Simulation summary

r2SCAN meta-GGA gives orthorhombic NbLaN$_{2}$ (space group Pnma) a zz component of the La electric-field-gradient tensor in its principal axis system of -9.48 ×10²¹ V/m², a La quadrupolar asymmetry parameter η$_{Q}$ of 0.40, a La quadrupolar coupling constant C$_{Q}$ (absolute value) of 47.2 MHz, a highest NQR transition frequency for La of 9.95 MHz, a zz component of the Nb electric-field-gradient tensor in its principal axis system of 4.71 ×10²¹ V/m² and a Nb quadrupolar asymmetry parameter η$_{Q}$ of 0.49.